First-principles data

Compound; Symmetry; System; Theory; Remark; Result
the aqueous cleavage of the Ge-H bond of GeH(GeH3)2-H (a cluster model of germanium) by water (helped by ethylenediamine); -; 3 further explicit waters, etchant at 1 mol/L, associative path; LC-ωPBE-D3(BJ)/SMD//B3LYP-D4; this method missed its lab check; "reactant-complex free energy at 25 °C, referenced to the free reactants 19.4 kJ/mol; Gibbs free energy of the first transition state (Ge-O bond formation) relative to the separated reactants at 25 °C 135.9 kJ/mol; free energy of intermediate 1 (adduct) at 25 °C with respect to the separated reactants 136.4 kJ/mol; G_rel of intermediate 2 after bond scission and attachment of a new group to the center (25 °C, reference: separated reactants) 138.0 kJ/mol; Gibbs energy ΔG of the post-reactive complex relative to the reactants at infinite separation (25 °C) 25.8 kJ/mol"
sapphire (Al2O3); -; Si_Al, charge +1, no free-carrier scattering, 1e20 defects/cm³, averaged over directions; r²SCAN + T-matrix and Boltzmann transport; "this method missed its lab check on dopants that give free carriers; the defect's scattering is probably a little low"; "300 K lattice thermal conductivity with phonon MFPs boundary-limited to 20 nm 12.7 W m⁻¹ K⁻¹; 300 K lattice thermal conductivity with phonon MFPs boundary-limited to 100 nm 21.6 W m⁻¹ K⁻¹; 300 K lattice thermal conductivity with phonon MFPs boundary-limited to 1000 nm 32.2 W m⁻¹ K⁻¹"
the gas-phase dissociative ionization e⁻ + ZnCl(dmp) → Zn(dmp) + Cl⁺ + 2 e⁻; -; dmp: 3-dimethylaminopropyl; ωB97M-V//ωB97X-D3(BJ); not checked against measurements; reaction threshold energy from thermochemistry at 0 K 17.94 eV
Ge + Y system (two neutral atoms in free space); -; lowest electronic state found; scalar-relativistic r²SCAN; -; "energy gap between the two lowest electronic configurations found at 0.9 Å 0.70 eV; energy gap between the two lowest electronic configurations found at 1.1 Å 0.76 eV; energy gap between the two lowest electronic configurations found at 1.2 Å 0.25 eV; energy gap between the two lowest electronic configurations found at 1.3 Å 0.18 eV; energy gap between the two lowest electronic configurations found at 1.4 Å 0.53 eV; energy gap between the two lowest electronic configurations found at 1.5 Å 0.80 eV"
am-InGaZnO4; -; "O atom (neighbours Ga at 1.82 Å (which has 4 O), Zn at 1.95 Å (4 O), Zn at 1.97 Å (4 O); 5.86 Å from the defect) at an O vacancy (charge +1; the missing O was bonded to 2 Ga and 1 Zn; nearest metals Ga at 1.1 Å, Zn at 2.1 Å, Ga at 2.8 Å, Ga at 3.0 Å and Ga at 3.2 Å)"; HSE06 on r²SCAN geometries; "a learned potential made the glass; this form is never the stable one in HSE06"; "site-projected s spin magnetisation (PAW sphere) 0.006 electrons; np↑ − np↓ within the atomic PAW sphere 0.038 electrons"
layered hexagonal (held flat) AlN with Mg on 4.17% of the cation sites and Ta on 2.08% of the cation sites; -; stress-free, one quasi-random Al45Mg2TaN48 cell; r²SCAN+rVV10; -; "cell volume normalized per cation site 19.68 Å^3; ratio of lattice constants c/a 1.256"
cluster of 6 Pt atoms on the clean (100) surface of distorted cubic TaN; -; lowest form found, unreacted with the surface; RPBE; "the same calculation in r2SCAN+rVV10 missed its lab check; rests on an intact structure that is metastable against reacting with the surface; a soft, vacancy-free slab, unlike the real crystal"; fragmentation energy into adsorbed clusters of 4 and 2 atoms 1.82 eV
OH-terminated m-ZrO2(-111) (4.5 bridging OH nm⁻²); -; "surface O atom (bonded to 2 Zr, and to Zr of the adsorbate; 0.4 Å below the adsorbate-free surface's top heavy atom) beside the adsorbed product of the step (O)2Zr(C5H5)(NMe2)* + H2O → (O)2Zr(C5H5)(OH)* + HNMe2 (earlier: ZrCp(NMe2)3 binds at O-H and loses NMe2 as HNMe2, then the grafted group loses NMe2 as HNMe2 to another O-H), coverage 0.75 per nm²"; HSE06 ΔSCF on r²SCAN+rVV10 geometries; "its lab check passed, but had no case like this; the product may have lower forms"; "EB(O 1s) (adsorbate-free surface E_vac = 0, calibrated to one experimental line) 534.32 eV; oxygen 1s core-electron binding energy shift (ΔCEBE) from the same level in the substrate -0.31 eV"
amorphous multicomponent oxide with In, Ga and Zn cations in a mole ratio of 1:3:2; -; "O atom (bonded to 1 In, 1 Ga and 2 Zn; 3.67 Å from the defect) at interstitial H (charge -1; as a hydroxyl; nearest metals Ga at 2.3 Å, Zn at 2.6 Å, Ga at 2.7 Å, Zn at 2.9 Å and Zn at 3.3 Å)"; DFT-r2SCAN; "not checked against measurements; a learned potential made the glass; metals trap two of the electrons, and in HSE06 such forms are almost never as stable as charge +1; without the cell's charged background, about 0.2 eV higher per unit of positive charge; with the core hole its sign may differ"; "O 1s BE shift (initial state only) vs. mean O BE of the defect-free film 0.66 eV; initial-state contribution to the O 1s binding energy shift, referenced to the same atom with no defect present 0.20 eV"
bare Cu(111); -; C atom (bonded to 3 H and N) of intact adsorbed MeNHNH2, coverage 1.14 per nm²; RPBE ΔSCF on r²SCAN+rVV10 geometries; "its lab check passed, but had no case like this; the hole is probably overscreened in this small cell"; EB(C 1s) (EF = 0, calibrated to one experimental line) 286.53 eV
pristine TiN (100) facet; -; "O atom (bonded to C, and to Ti of the surface; accepting an H bond from O) of intact adsorbed acetylacetone (enol), coverage 0.86 per nm²"; PBEsol ΔSCF on r²SCAN+rVV10 geometries; not checked against measurements; core-level O 1s binding-energy shift (relative to O bonded to C in gaseous Hacac, after adding the adsorbate-free surface's work function) -3.01 eV
Mg at the symmetric Σ5 (310)[001] tilt GB in Mo (bcc); -; substituting for Mo, 3.19 solute atoms per nm²; r²SCAN + Landauer transport; "this method missed its lab check on pure metals' clean boundaries; may not be converged"; "RA_doped − RA_clean 0.353 fΩ m²; resistance-area product 1.02 fΩ m²; average electron reflection coefficient 55.6 %; Landauer conductance per unit cross-sectional area 0.5448 ×10¹⁵ S/m²"
Ca and Zr co-doped wurtzite GaN (16.7% and 16.7% of cation sites, respectively); -; stress-free, one quasi-random Ga32Ca8Zr8N48 cell; DFT (LDA); not checked against measurements; "ε11^S (static, ⊥ c) 11.94; static dielectric constant along c at fixed strain 14.66"
Ru; -; V_Ru–Ge_Ru complex, in the lowest form on its migration path; DFT-r2SCAN; "a rival form or path lies close; the same calculation in PBEsol missed its lab check"; V_rel -3.2 Å^3
Be1 O1; P63mc, No. 186; (0001) I2 intrinsic stacking fault, under 2% compressive biaxial strain in the plane; PBEsol on r²SCAN geometries; -; electron potential-energy step across the fault, towards the cation face -0.209 eV
Ta; Im-3m, No. 229; isolated 3.98 nm thick (110) slab, 17 atomic layers, 300 K, current along [1-1-1]; PBEsol on rescaled r²SCAN geometries; not checked against measurements; "width-normalized ballistic conductance 74.0 G₀/nm; area-normalized ballistic conductance 1.45 ×10¹⁵ S/m²; ballistic conductance per unit area relative to bulk 0.807; (σ/τ)/(σ/τ)_bulk at equal constant τ 0.676"